According to r2SCAN meta-GGA, triclinic Sc3Zr4N8 (space group P-1) has a magnetization M of 0.00 μ_B/atom.
At the r2SCAN meta-GGA level, quaternary Heusler VFeCoAl (space group F-43m) shows a magnetization M of 0.00 μ_B/atom.
According to r2SCAN meta-GGA, orthorhombic Sc7Si2Te2 (space group Imm2) has a magnetization M of 0.00 μ_B/atom.
According to HSE06 hybrid DFT, tetragonal Ca2SnO4 (space group P4_122) has a magnetization M of 0.00 μ_B/atom.
According to r2SCAN meta-GGA, rhombohedral Fe2Rh2Ga (space group R-3m) has a magnetization M of 1.48 μ_B/atom.
At the r2SCAN+rVV10 level, orthorhombic Sn2Te3 (space group Pnma) shows a magnetization M of 0.00 μ_B/atom.
At the r2SCAN+rVV10 level, monoclinic In2SnI8 (space group C2/m) shows a magnetization M of 0.00 μ_B/atom.
According to r2SCAN+rVV10, orthorhombic Ba2WO5 (space group Pnma) has a magnetization M of 0.00 μ_B/atom.
At the r2SCAN meta-GGA level, monoclinic TiFe15P64 (space group C2) shows a magnetization M of 0.00 μ_B/atom.
At the r2SCAN meta-GGA level, trigonal Ba12La8Ti8TaNb7O60 (space group P3m1) shows a magnetization M of 0.00 μ_B/atom.
According to r2SCAN+U+rVV10, cubic Rb2LiMoCl6 (space group Fm-3m) has a magnetization M of 0.00 μ_B/atom.
According to r2SCAN meta-GGA, tetragonal CuMg3O4 (space group I4/mcm) has a magnetization M of 0.00 μ_B/atom.